Computed values

MgO in Fm-3m, N on O's site next to a vacancy of Mg, charge -2, spin 1/2, about C4v symmetry, nucleus: Mg with 5 O at 2.05 to 2.18 Å and 1 N at 2.09 Å, 2.09 Å from the atom with the most spin, mean of 4 alike
functional: r2SCAN on HSE06 geometries
remark: the isotropic part lacks core polarization
isotropic ²⁵Mg hyperfine coupling a: 4.05 MHz
axial ²⁵Mg hyperfine coupling b (A∥ = a + 2b): -0.19 MHz

MoOCl$_4$ adsorbed on the clean β-Mo$_2$N(001) surface, 0.69 intact molecules per nm²
functional: rev-vdW-DF2
remark: the surface is metastable, as it has a lower form
shortest bond from adsorbate O to surface Mo: 2.01 Å

interstitial O in amorphous Ga2O3, at a site where it rests at charge 0 as a peroxide ion, with O bonded to Ga at 1.93 Å, Ga at 1.96 Å, and O bonded to Ga at 2.03 Å, Ga at 2.12 Å, Fermi level at the conduction band minimum, against ½O2
functional: HSE06
remark: a learned potential made the glass; not checked against measurements, and a related check on crystals missed; one site in one model
formation energy (charge 0): 1.31 eV
formation energy (charge -2): -2.23 eV

a-Al$_2$O$_3$ with an OH site density of 7.2 sites/nm², Mo(CO)6 adsorbed on a full inhibitor layer of 1,2,4-triazole (bound by triazole + OH* → C2H2N3* + H2O; 2.7 per nm²), less one molecule per cell,, surface cell area 1.11 nm²
functional: transition-state theory on optB88-vdW//r2SCAN+rVV10
remark: not checked against measurements; one patch of a glass that a learned potential made; the slab has a lower form; with estimated vibrations
Arrhenius activation energy of molecular desorption (250 °C): 0.64 eV
log10 of the rate constant of molecular desorption in s⁻¹ (150 °C): 8.7
log10 of the rate constant of molecular desorption in s⁻¹ (250 °C): 10.2
log10 of the rate constant of molecular desorption in s⁻¹ (350 °C): 11.2

glassy GeO$_2$, reaction Ge-O + HF → Ge-F + H-O of one molecule with one Ge-O bond, at one typical 1.75 Å bond of the attacked GeO4 unit, leaving O shared by 2 Ge with a bond angle of 132°, product-state values
functional: r2SCAN+rVV10
remark: a learned potential made the glass; the attacked bond doesn't fully break
distance from the attacked Ge to the leaving O: 2.01 Å
distance from the attacked Ge to the molecule's F: 1.83 Å
distance from the molecule's F to the transferred H: 2.08 Å
distance from the leaving O to the transferred H: 1.01 Å

Cl substituting for Co at the coincidence interface of Si-terminated CoSi2(111) with N-terminated WC-type TaN(0001), solute in place of Co, 1.5 Å away from the interface plane, areal density one solute per 0.86 nm², 7:12 cell matching, rotation angle 10.9°, TaN in-plane strains of -2.2% and -2.2%
functional: r²SCAN
remark: not checked against measurements; an idealized interface, with no sites tried inside the TaN; a lower structure may exist; the clean interface may be only metastable
segregation energy from a substitutional site in bulk CoSi2 (negative if bound): -1.21 eV

interstitial hydrogen in amorphous indium gallium zinc oxide (In:Ga:Zn = 1:3:6), site mean
functional: r²SCAN
remark: a learned potential made the glass; not checked against measurements; some of its traps are shallow in r2SCAN, and may ionise in a larger cell
energy as a hydroxyl beside two trapped electrons less that as a hydride (charge -1): -0.25 eV

Sc$_3$MgRu$_2$ in P4/mmm
functional: r²SCAN
remark: not checked against measurements
Fermi surface area summed over both spins: 24.9 Å⁻²
mean Fermi velocity: 5.57 ×10⁵ m/s
density of states at the Fermi level: 0.574 states/(eV atom)

phosphorus at the symmetric [001] tilt boundary Σ13 (510) of bcc molybdenum, solute in interstitial positions, 1.32 per nm² of boundary area
functional: r2SCAN + Landauer transport
remark: this method missed its lab check on pure metals' clean boundaries; the functionals differ widely on the added resistance; may not be converged
specific resistance added to the clean boundary's: 0.027 fΩ m²
specific resistance: 0.615 fΩ m²
mean electron reflection probability: 43.1 %
Landauer conductance per area: 0.7013 ×10¹⁵ S/m²

α-quartz SiO2 in P3221, Ga on Si's site next to N on O's site, charge 0, spin 1, about C1 symmetry, nucleus: O with 2 Si at 1.59 to 1.62 Å, 2.63 Å from the atom with the most spin
functional: HSE06
principal ¹⁷O hyperfine value (smallest in size): -5.08 MHz
principal ¹⁷O hyperfine value (middle in size): -6.07 MHz
principal ¹⁷O hyperfine value (largest in size): -13.4 MHz
core-polarization part of the isotropic ¹⁷O hyperfine coupling: 2.21 MHz

gaseous CrCl⁻, septet, anion of: chromium monochloride
functional: ωB97X-D3(BJ)
remark: a ground state's spin is unsure
Hirshfeld charge on the Cr atom: -0.44 e
Hirshfeld charge on the Cl atom: -0.56 e
Hirshfeld spin population on the Cr atom: 5.89
Hirshfeld spin population on the Cl atom: 0.10

the gas-phase dissociation TiCl2(NEt2) → TiCl(NEt2) + Cl
functional: ωB97M-V//ωB97X-D3(BJ)
remark: not checked against measurements
bond dissociation energy at 0 K: 4.75 eV

fluorite-type PtGa2 in Fm-3m
functional: r²SCAN
remark: not checked against measurements
share of the Fermi surface area (open sheets): 85 %
share of the Fermi surface area (closed hole pockets): 15 %

the reaction RuOF4* + B* → RuOF3* + BF* on Ru(0001)
functional: RPBE//rev-vdW-DF2
remark: this method puts whole depositions too far uphill
reaction energy (each species adsorbed separately): -2.07 eV

gaseous SiI2, name: diiodosilylene
functional: ωB97X-D3(BJ)
harmonic wavenumber (mode 1 of 3 in ascending order): 93 cm-1
harmonic wavenumber (mode 2 of 3 in ascending order): 371 cm-1
harmonic wavenumber (mode 3 of 3 in ascending order): 375 cm-1

gas-phase dissociative electron attachment e⁻ + SiMe2(iBu) → SiMe(iBu)⁻ + CH3
functional: r2SCAN-D4//ωB97X-D3(BJ)
remark: not checked against measurements
thermochemical threshold energy at 0 K: 2.03 eV

amorphous oxide with a metal composition of In:Ga:Zn = 3:1:2, O atom (bonded to 4 In at 2.17 to 2.33 Å), melt-quench model no. 6, without defects
functional: r²SCAN
remark: such values missed their lab check; a learned potential made the glass
quadrupole coupling C_Q of ¹⁷O: 4.22 MHz
field-gradient asymmetry η: 0.36

gas-phase reaction [B(CF3)3]2 → 2 B(CF3)3
functional: r2SCAN-D4//PBE0-D3(BJ)
remark: not checked against measurements; a species has a lower, rearranged form; the dimer is a loose pair
dissociation enthalpy at 298 K: 28.3 kJ/mol

a-HfO$_2$ with an OH site density of 6.7 sites/nm², inhibitor layer of chlorotrimethylsilane (bound by SiMe3Cl + H* → SiC3H9* + HCl), surface cell area 1.19 nm²
functional: optB88-vdW//r2SCAN+rVV10
remark: r2SCAN+rVV10 missed its lab check on layers' densities and losses; one patch of a glass that a learned potential made
reaction energy per added molecule (from 0 to 0.8 per nm²): -0.38 eV
reaction energy per added molecule (from 0.8 to 1.7 per nm²): -0.44 eV
reaction energy per added molecule (from 1.7 to 2.5 per nm²): -0.15 eV
reaction energy per added molecule (from 2.5 to 3.3 per nm²): 0.05 eV

low-density a-InGaZnO$_4$ (ρ = 5.24 g/cm³), O atom (neighbours Ga at 1.87 Å (which has 4 O), Ga at 1.88 Å (4 O), Zn at 1.99 Å (4 O); 3.12 Å from the defect) at interstitial H (charge -1; as H on metal; nearest metals Ga at 1.5 Å, Zn at 2.7 Å, Ga at 2.8 Å, Ga at 3.0 Å and In at 3.0 Å)
functional: r²SCAN
remark: not checked against measurements; a learned potential made the glass; usually not the lowest form at this charge; without the cell's charged background, about 0.2 eV higher per unit of positive charge; with the core hole its sign may differ
initial-state O 1s binding-energy shift (relative to its element's mean in the defect-free film): 0.09 eV
initial-state O 1s binding-energy shift (relative to the same atom without the defect): 0.70 eV

the gas-phase dissociative ionization e⁻ + SiCl2(OH) → SiCl2 + OH⁺ + 2 e⁻
functional: B2GP-PLYP-D3(BJ)//ωB97X-D3(BJ)
remark: not checked against measurements
thermochemical threshold energy at 0 K: 16.51 eV

amorphous hydrogenated silicon-rich nitride (SiN:H) with 13 atomic percent hydrogen (simulation cell Si$_{52}$N$_{56}$H$_{16}$), reaction Si-H + HF → Si-F + H2 of one molecule with one Si-H bond, at one 1.47 Å bond picked as typical, with the attacked Si bonded to 1 H and 3 N, and the leaving H to 1 Si, at the transition state
functional: r2SCAN+rVV10
remark: the glass is a bond-switching model
Bader charge of the attacked Si: 3.08 e
Bader charge of the leaving H: -0.53 e
Bader charge of the molecule's F: -0.79 e
Bader charge of the transferred H: 0.49 e

decomposition of surface-bound CH$_3$CH$_2$CHC to surface-bound CH$_3$CHCHC and hydrogen adatom on Rh(211)
functional: r2SCAN+rVV10//rev-vdW-DF2
remark: the same calculation in rev-vdW-DF2 missed its lab check; the slab's lower magnetic state isn't used
activation barrier from the adsorbed reactant: 0.14 eV

OH adsorbed on Si/Ti-terminated Ti5Si3(0001)
functional: r2SCAN+rVV10//rev-vdW-DF2
remark: the same calculation in rev-vdW-DF2 missed its lab check; run without spin, with rev-vdW-DF2's change with spin added; the program warned about an electronic state
formation energy (against H2O(g) and H2(g)): -2.50 eV

2×1-reconstructed Si(001), otherwise H-terminated, reaction SiHCl3(g) → SiHCl2* + Cl* (dissociative adsorption) at neighbouring atoms of two dimers in one row (bare Ge and bare Ge), 2.36 nm² supercell
functional: transition-state theory on rev-vdW-DF2//r2SCAN+rVV10
remark: r2SCAN+rVV10 missed its lab check on barriers
log10 of the rate constant of crossing the barrier in s⁻¹ (from the adsorbed state, 800 °C): 11.2
log10 of the rate constant of crossing the barrier in s⁻¹ (from the adsorbed state, 1000 °C): 11.3

amorphous carbon-doped silicon oxide (SiCOH) with a methyl/Si molar ratio of one third (represented by Si$_{30}$C$_{10}$O$_{55}$H$_{30}$), reaction Si-CH3 + H2O → Si-OH + CH4 of one molecule with one Si-CH3 bond, at one 1.83 Å bond picked for a low product, with the attacked Si bonded to 3 O and 1 C, and the leaving C to 3 H and 1 Si at angles of 109°, 112° and 113° to the bond, at the transition state
functional: r2SCAN+rVV10
remark: the glass is a bond-switching model
Bader charge of the attacked Si: 3.20 e
Bader charge of the leaving C: -0.65 e
Bader charge of the molecule's O: -1.38 e
Bader charge of the transferred H: 0.48 e

clean Si(001)-(2×1) surface, reaction SnH4(g) → SnH3* + H* (dissociative adsorption) at neighbouring atoms of two dimers in one row (bare Si and bare Si), 2.36 nm² supercell
functional: r2SCAN+rVV10
remark: not checked against measurements
adsorption energy before reaction (negative if bound): -0.70 eV

•Si≡Si3 defect near the HfSiO$_4$/Si(001) interface, 0.6 Å into the Si from interface 1, the upper (001) face of Si against HfSiO4, total charge 0, reaction: Si• + H2O → Si-OH + H
functional: RPBE
remark: one path at one site in one model; the released atom ends up bonded, not free; an end point may not be fully relaxed; more than one step, with one saddle converged; the path dips below its end; the products have a lower arrangement; not checked against measurements
reverse barrier: 0.42 eV

Al substituting for Hf paired with an O vacancy at the 180° domain wall on (110) in polar orthorhombic (Pca2₁) Hf$_{0.5}$Zr$_{0.5}$O$_2$, cation-ordered with planes alternating along c, tetragonal motif reversed, polar layers in registry, wall area per complex 74 Å², charge state +1, constituents at (0, 0, 0) and (0.25, -0.25, -0.25) in the nonpolar reference structure, 3-fold site on the O sublattice
functional: PBEsol on r2SCAN+rVV10 geometries
remark: not checked against measurements; uncorrected for its images' field, which can attract the wall; the defect changes its form as the wall passes
size of its energy difference between the two domains: 0.587 eV

gas-phase reaction InMe2(NHEt) → InHMe2 + HN=CHMe
functional: r2SCAN-D4//PBE0-D3(BJ)
remark: not checked against measurements
activation enthalpy at 298 K (one step): 110.7 kJ/mol

N substituting for Se in free-standing monolayer GaSe
functional: dielectric-dependent range-separated hybrid r2SCAN
remark: the defect holds the carrier little better than the perfect sheet does; a charge is only barely stable; such values missed their lab check
transition level above valence band (+1/0): 0.28 eV
transition level below conduction band (+1/0): 3.45 eV
transition level relative to the vacuum level (+1/0): -6.51 eV

O vacancy near the interface of SiO2 on relaxed Si0.25Ge0.75(001), 0.1 Å into the Si0.25Ge0.75 from interface 1, total charge 0, reaction: Si-Si + H2 → Si-H + H-Si
functional: r2SCAN+rVV10
remark: one path at one site in one model; not checked against measurements
reverse barrier: 1.66 eV